{"compound": "In3Ho5", "space_group": "P4/mbm, #127", "method": "r²SCAN", "density [g/cm³]": 8.60, "energy above competing phases [meV/atom]": 64, "states at Fermi level [per eV per atom]": 0.62}
{"compound": "TlSrIO6", "space_group": "P-6c2", "method": "HSE", "computed band gap [eV]": 3.14}
{"compound": "Li3Mn2BeP3", "space_group": "Cm", "method": "r²SCAN", "computed band gap [eV]": 0.41}
{"compound": "Ca2AsI", "space_group": "R-3m, #166", "method": "r2SCAN+rVV10", "energy of formation [eV per atom]": -1.65}
{"compound": "GdNaCs2F6", "space_group": "Fm-3m, #225", "method": "GGA-PBE", "volume [Å³ per atom]": 19.9}
{"compound": "Fe4B6O13", "space_group": "I-42m, #121", "method": "r2SCAN+U", "net moment [μB per atom]": 0.00}
{"compound": "VNbCrO6", "space_group": "P312, #149", "method": "GGA-PBE", "volume [Å³ per atom]": 10.5}
{"compound": "VMnAgO4", "space_group": "Pc, #7", "method": "r²SCAN", "volume [Å³ per atom]": 16.1}
{"compound": "NiRuO4H2", "space_group": "Fdd2, #43", "method": "r2SCAN+U", "largest altermagnetic splitting [eV]": 0.27, "mean altermagnetic splitting [eV]": 0.045, "lead of the best altermagnetic order over the best other [meV per magnetic atom]": 0.0}
{"compound": "Rh4CaAs3", "space_group": "P4/mmm, #123", "method": "r²SCAN", "volume [Å³ per atom]": 16.9}
{"compound": "KHSO4 (potassium bisulfate)", "space_group": "P21, #4", "method": "r²SCAN", "density [g/cm³]": 2.34, "cohesive energy [eV/atom]": 4.16, "experiment": "KHSO4 (mercallite, Pbca): density = 2.318 g/cm³ (synthetic)"}
{"compound": "FeNiSi", "space_group": "Pnma", "method": "GGA-PBE", "lead of parallel spins over the best other order [meV per magnetic atom]": 42}